DFT results

When an isolated pair of neutral Y and Tl atoms (lowest electronic state found, relative to the separate atoms) is calculated with scalar-relativistic ωB97M-V (remark: not checked against measurements), the interaction energy (0.8 Å apart) is 715.0 eV, the interaction energy (0.9 Å apart) is 439.3 eV and the interaction energy (1 Å apart) is 277.4 eV.
We ran DD-PBE0 on HSE06 geometries on a carbon interstitial in zinc-blende Si₀.₅Ge₀.₅ (F4̄3m, #216) (an ordered alloy, charge +1, spin 1/2, about C2v symmetry, nucleus: Ge with 4 Si at 2.38 to 2.40 Å, 3.33 Å from the atom with the most spin, mean of 4 alike) (remark: sensitive to the k-mesh; rough, as it's sensitive to the k-mesh; the isotropic part lacks core polarization) and found that its isotropic ⁷³Ge hyperfine coupling a is -8.87 MHz and its axial ⁷³Ge hyperfine coupling b (A∥ = a + 2b) is -2.29 MHz.
When an isolated pair of neutral Ta and Tl atoms (lowest electronic state found, spin-unrestricted) is calculated with scalar-relativistic r²SCAN, the net number of unpaired spins (0.45 Å apart) is 0.00, the net number of unpaired spins (0.5 Å apart) is 2, the net number of unpaired spins (0.6 Å apart) is 2, the net number of unpaired spins (0.7 Å apart) is 2, the net number of unpaired spins (0.8 Å apart) is 2 and the net number of unpaired spins (1.1 Å apart) is 4.
When additional C adatom on Mo(110) already carrying 8.9 C atoms/nm² (1.12 nm² cell) is calculated with r²SCAN+rVV10//rev-vdW-DF2 (remark: the same calculation in rev-vdW-DF2 missed its lab check on clean surfaces; the surface itself rearranges; the layer rearranges into a higher form than its reference, and a lower one may exist; the layer has a lower arrangement that the search missed; may include a further rebuilding of the surface), the formation energy (against CH4(g) and H2(g)) is 1.05 eV and the change in adsorption energy from the clean surface (positive if weaker) is 0.12 eV.
When one H2O molecule in amorphous SiCN:H dielectric whose H atomic fraction is 21% (represented by Si₄₆N₃₂C₂₆H₂₈) (at one cell's lowest site, centred 2.05 Å from the nearest atom of the undisturbed glass, closest contact H to H 2.00 Å) is calculated with r²SCAN+rVV10 (remark: not checked against measurements; the glass is a bond-switching model; for the intact gas, which may also react with the glass), the solution energy (from the free gas, negative if bound) is -0.72 eV and the zero-point correction to the solution energy is 0.09 eV.
When an In atom (neighbours O at 2.04, 2.08, 2.09, 2.31, 2.41 and 2.44 Å; nearest metal Zn at 2.83 Å) in low-density amorphous InGaZnO₄ (5.24 g/cm³) (defect-free, quenched sample 4) is calculated with LAK ΔSCF on r²SCAN geometries (remark: not checked against measurements; a learned potential made the glass), the core-level In 3d binding-energy shift (relative to its element's mean in the defect-free film) is -0.26 eV.
We ran HSE06 on monoclinic (P21/c) Hf0.5Zr0.5O2 with Ge on 3.12% of the cation sites and Ti on 3.12% of the cation sites (stress-free, one quasi-random Hf15Zr15GeTiO64 cell) (remark: not checked against measurements) and found that its shortest edge of the pseudocubic cell is 5.121 Å, its middle edge of the pseudocubic cell is 5.149 Å and its longest edge of the pseudocubic cell is 5.324 Å.
We ran r²SCAN with spin–orbit coupling + Boltzmann transport with a constant mean free path on intermetallic Ta₅Ga₃ (I4/mcm, #140) (r2SCAN structure) (remark: the same calculation in r2SCAN missed its lab check; so anisotropic that a polycrystal's value can lie far from the mean) and found that its ordinary weak-field Hall coefficient at 295 K (negative if electron-like) (field along a) is 5.73 ×10⁻¹⁰ m³/C, its ordinary weak-field Hall coefficient at 295 K (negative if electron-like) (field along c) is 2.53 ×10⁻¹⁰ m³/C and its ordinary weak-field Hall coefficient at 295 K (negative if electron-like) (averaged over directions) is 4.67 ×10⁻¹⁰ m³/C.
When a Zn atom (bonded to 4 O at 1.89 to 2.07 Å) in amorphous 1:3:6 indium-gallium-zinc oxide (defect-free, quenched sample 2) is calculated with LAK on r²SCAN geometries (remark: such values missed their lab check; a learned potential made the glass), the quadrupole coupling C_Q of ⁶⁷Zn is 25.8 MHz.
We ran PBEsol ΔSCF on HSE06 geometries on a Si atom (bonded to 4 Si at 2.35 to 2.36 Å; 8.6 Å into the Si from the interface) in a stack of Si(111)–SiO₂ interface model 2 (remark: atoms' shifts narrowly missed their lab check; one small model of the interface; the frozen core made Si's shifts 12% too large in test molecules) and found that its core-level Si 2p binding-energy shift (relative to the mean line inside the Si) is 0.00 eV, its initial-state part of the Si 2p shift (relative to the mean line inside the Si) is 0.00 eV and its final-state (screening) part of the Si 2p shift (relative to the mean line inside the Si) is 0.00 eV.
We ran RPBE//r²SCAN+rVV10 on the etch step (*Si)(*SiH)SiF2 + HF(g) + HF(g) → (*SiH)SiF3 + *SiH + HF(g) (HF breaking the Si-Si back bond, with a second HF as the proton's relay; once the site has reacted with 1 HF) on Si(110) surface with each topmost Si atom bonded to one H atom (1.25 nm² cell) (remark: not checked against measurements) and found that its co-adsorption energy of both molecules before reaction (negative if bound) is -0.31 eV, its reaction energy (from the separated reactants to the separated products) is -1.85 eV, its reaction energy (from the separated reactants to the adsorbed products, before desorption) is -1.64 eV and its desorption energy of the gaseous product is -0.22 eV.
We ran PBEsol (partly with r²SCAN force constants) + T-matrix and Boltzmann transport on a zinc interstitial in α-alumina (R3̄c, #167) (charge +2, no free-carrier scattering, 1e20 defects/cm³, averaged over directions) (remark: the same calculation in r2SCAN missed its lab check on dopants that give free carriers; the defect's scattering is probably a little low) and found that its lattice thermal conductivity at 300 K (with only the defect's force-constant change, as if it had no mass) is 28.9 W/(m K).
When one Ni adatom on defective free-standing monolayer 1T-PtSe₂ (one Pt vacancy) is calculated with rev-vdW-DF2 on r²SCAN+rVV10 geometries (remark: not checked against measurements; a much deeper state that heals the lattice may be missing; a lower state that displaces an atom of the sheet isn't counted), the barrier to pass through the sheet from its deepest site is 1.19 eV.
We ran ωB97M-V//r²SCAN+rVV10 on the CF₃COOH/β-Si₃N₄(0001) adsorption system with site densities of 6.0 per nm² for NH₂ and 6.0 per nm² for NH (coverage 0.67 per nm², reacted: split into C2O2F3 (unbound) and H (on N), 1 O-H bond opened) (remark: not checked against measurements) and found that its reactive adsorption energy from the gas (negative if exothermic) is -1.09 eV.
When V_Si near the 4H-SiC/SiO₂ interface, SiO₂ on both polar faces (3.2 Å into the 4H-SiC from interface 1, the Si face, (0001), of 4H-SiC against SiO2, at a site bonded to 4 C) is calculated with HSE06 (remark: one site in one model; the defect moves or rebonds away from this site), the net spin moment (charge state +1) is 1 μB, the shortest distance across the vacancy, C-C (charge state +1) is 1.57 Å and the largest Hirshfeld spin of one atom, on C (charge state +1) is 0.48 μB.
When interstitial Fe in wurtzite InN (P63mc) is calculated with DD-RSH-CAM (remark: this charge state isn't settled), the distance from the Fe atom to its nearest neighbour, N (charge +3) is 1.95 Å and the distance from the Fe atom to its nearest neighbour, N (charge +2) is 2.00 Å.
We ran ωB97X-D3(BJ) on gaseous TiCp2Me⁻ (triplet, anion of: bis(cyclopentadienyl)(methyl)titanium) and found that its shortest Ti-C distance (center to ligand) is 2.273 Å, its longest Ti-C distance (center to ligand) is 2.435 Å, its smallest C-Ti-Cp angle is 108 degrees, its largest C-Ti-Cp angle is 110 degrees and its Cp-Ti-Cp angle is 142 degrees.
We ran RPBE on rescaled rev-vdW-DF2 geometries on S_Si in δ-Ni₂Si(100) (Ni termination, depth 3.1 Å) (axes b < a < c) (remark: the same calculation in rev-vdW-DF2 missed its lab check on pure metals; the clean slab may be magnetic) and found that its substitution energy (S taken from gaseous H2S minus H2, Si returned to solid Si) is 1.97 eV.
When the dissociation of aqueous [MoOCl(OH)₂(H₂O)₂] into H⁺ and [MoOCl(OH)₃(H₂O)]⁻ is calculated with ωB97M-V/SMD//B3LYP-D4 with 12 explicit outer waters (remark: this method missed its lab check; the method's mean absolute error on like measurements is 1.6 log units), the pKa at 25 °C is 4.1 and the standard Gibbs energy of reaction at 25 °C is 23.4 kJ/mol.
When pseudomorphic Rh on Ni(100) is calculated with rev-vdW-DF2 (remark: the same calculation in r2SCAN+rVV10 missed its lab check on wetting), the energy per atom to add monolayer 1 from the unstrained bulk metal (negative if it wets) is 0.26 eV, the energy per atom to add monolayer 2 from the unstrained bulk metal is 0.42 eV, the energy per atom to add monolayer 3 from the unstrained bulk metal is 0.30 eV, the change in surface energy from the first monolayer, against the bulk metal is 0.69 J/m² and the binding energy per atom of the first monolayer against free atoms (positive if bound) is 5.85 eV.
When germanium-doped wurtzite Al₀.₆₇Sc₀.₃₃N (18.8% of the cation sites) with 6.25% compensating cation vacancies (stress-free, one quasi-random Al20Sc16Ge9N48 cell) is calculated with LDA (remark: not checked against measurements), the lattice constant a is 3.278 Å and the lattice constant c is 4.863 Å.
We ran r²SCAN+rVV10 on an unsupported 4-cation-layer Hf₀.₅Zr₀.₅O₂ (100) slab cleaved from the centrosymmetric orthorhombic Pbcn phase (indexed on a 4.9 × 5.7 × 5.2 Å cell, Hf and Zr in alternate planes, bare) (remark: the same calculation in HSE06 missed its lab check; the k-mesh can miss a band edge) and found that its ionisation energy (from the bulk band edge, mean of both faces) is 7.97 eV.
We ran HSE06 on a carbon–fluorine defect pair (C(O)–F(O)) in monoclinic hafnium oxide (in its lowest form at each charge) (remark: the supercell may bias an open shell's anisotropy; not checked against measurements) and found that its slope of the formation energy with tensile biaxial strain in the (001) plane (charge +2, Fermi level at the valence band top) is -63 meV/% and its slope of the formation energy with tensile strain under uniaxial stress along [100] (charge +2, Fermi level at the valence band top) is 15 meV/%.
We ran r²SCAN on a Zn atom (neighbours O at 2.00, 2.01, 2.02, 2.19 and 2.45 Å; H at 1.72 Å; nearest metal Ga at 2.95 Å; 1.72 Å from the defect) at interstitial H (charge 0; as H on metal; nearest metals Zn at 1.7 Å, Zn at 1.8 Å, Ga at 3.2 Å, Ga at 3.3 Å and Ga at 3.3 Å) in amorphous gallium zinc oxide with an atomic Ga:Zn ratio of 1:1 (remark: a learned potential made the glass; the structure isn't a minimum in HSE06; this form is never the stable one in HSE06) and found that its net s spin on the atom (in its PAW sphere) is -0.008 electrons, its net p spin on the atom (in its PAW sphere) is 0.000 electrons and its net d spin on the atom (in its PAW sphere) is 0.093 electrons.
We ran r²SCAN+rVV10 on a 6-atom Sb cluster on W(110) (lowest form found, unreacted with the surface) (remark: this method missed its lab check; a larger cell may hold a lower, longer shape) and found that its energy to split into adsorbed clusters of 4 and 2 atoms is -0.04 eV.
We ran r²SCAN+rVV10 on wurtzite Al0.67Sc0.33N with B on 8.33% of the cation sites ((0001) film at -3% biaxial strain, one quasi-random Al28Sc16B4N48 cell) (remark: not checked against measurements) and found that its lattice constant a is 3.148 Å and its lattice constant c is 5.095 Å.
When SiH₃ adsorbed on Ru(0001)-(2×2)-O with 0.25 ML O in hcp hollows (coverage 0.99 per nm², intact) is calculated with r²SCAN+rVV10 (remark: at best metastable, as a reacted form is lower in r2SCAN+rVV10), the deformation energy of the surface is 0.22 eV, the deformation energy of the adsorbate is 0.47 eV, the interaction energy of the deformed adsorbate and surface is -3.93 eV, the nonlocal dispersion term of the adsorption energy is -0.30 eV, the zero-point energy change on adsorption is 0.09 eV and the highest harmonic wavenumber of the adsorbate is 2190 cm-1.
We ran GGA-PBEsol on tetragonal (P42/nmc) ZrO₂:Sr with Sr at a cation-site fraction of 9.38% and compensating V_O at an O-site fraction of 4.69% (stress-free, one quasi-random Zr29Sr3O61 cell) (remark: the same calculation in r2SCAN+rVV10 missed its lab check; the tetragonal cell is distorted, and is tetragonal only on average; the cell is held, and may deform if free; nearer to cubic than to tetragonal) and found that its mean static permittivity (at fixed strain) is 31.2, its lowest principal static permittivity (at fixed strain) is 28.7, its middle principal static permittivity (at fixed strain) is 30.2 and its highest principal static permittivity (at fixed strain) is 34.6.
We ran r²SCAN on an O atom (bonded to 1 In and 2 Ga at 1.84 to 2.16 Å) in amorphous 1:3:2 indium-gallium-zinc oxide (defect-free, quenched sample 4) (remark: such values missed their lab check; a learned potential made the glass) and found that its quadrupole coupling C_Q of ¹⁷O is 5.43 MHz and its field-gradient asymmetry η is 0.18.
When the gas-phase electron-impact dissociative ionization BF(NH₂)₂ + e⁻ → NH₂⁺ + BF(NH₂) + 2e⁻ is calculated with r²SCAN-D4//ωB97X-D3(BJ) (remark: not checked against measurements), the thermochemical threshold energy at 0 K is 16.33 eV.
When SiBr₃/TiSi(210) (Si termination, lattice parameters b < c < a) is calculated with rev-vdW-DF2 (remark: some starts fell apart, so it may be short-lived), the shortest bond from adsorbate Br to surface Ti is 2.66 Å, the shortest bond from adsorbate Si to surface Ti is 2.49 Å and the longest Br-Si bond length within the adsorbate is 2.48 Å.
When an O atom (bonded to 2 Ga and 1 Zn; 3.56 Å from the defect) at interstitial H (charge -1; as a hydroxyl; nearest metals Zn at 2.4 Å, Ga at 2.6 Å, Ga at 2.7 Å, Zn at 3.0 Å and Ga at 3.0 Å) in amorphous 1:1:2 indium-gallium-zinc oxide is calculated with r²SCAN (remark: not checked against measurements; a learned potential made the glass; metals trap two of the electrons, and in HSE06 such forms are almost never as stable as charge +1; without the cell's charged background, about 0.2 eV higher per unit of positive charge; with the core hole its sign may differ), the initial-state O 1s binding-energy shift (relative to its element's mean in the defect-free film) is 0.10 eV and the initial-state O 1s binding-energy shift (relative to the same atom without the defect) is 0.18 eV.